DFT results

In2GaAlP4 in Cm; PBEsol; mean distance from the P site to its 4 nearest neighbours 2.456 Å
In5GaP6 in Cm; PBE; mean distance from the P site to its 4 nearest neighbours 2.549 Å
In2GaP3 in Cc; PBE; mean distance from the P site to its 4 nearest neighbours 2.516 Å
CuFeP2O7 in C2; PBEsol; mean distance from the P site to its 4 nearest neighbours 1.549 Å